crystal  symmetry  theory  bulk elastic modulus [GPa]
TiAg  Pm-3m, #221  DFT-PBE  110
WMoN₂  P-3m1, #164  PET-OMat-S (machine-learned potential)  351